DFT results

the decomposition of the ZnI adsorbate to Zn and I adatoms on molybdenum (110) was studied in harmonic transition-state theory on rev-vdW-DF2 (remark: this method missed its lab check on barriers; a bond is so stretched that an adsorbate may be little more than its pieces), where its lg(k_fwd/s⁻¹) at 200 °C equals 12.1, its lg(k_fwd/s⁻¹) at 300 °C equals 12.2 and its lg(k_fwd/s⁻¹) at 400 °C equals 12.2.

Within DD-PBE0, one Cl atom replacing one O atom in amorphous Ga-Zn oxide (Ga:Zn atomic ratio 5:1) (at the position of a host O atom formerly bound to Ga (1.79 Å), Ga (1.88 Å) and Ga (1.91 Å)) (remark: a learned potential made the glass; not checked against measurements; one site in one model) is found to have a reaction energy for filling the oxygen vacancy with ½Cl2 (charge state 0 → +1, Fermi level at the CBM, negative if favorable) of 0.75 eV.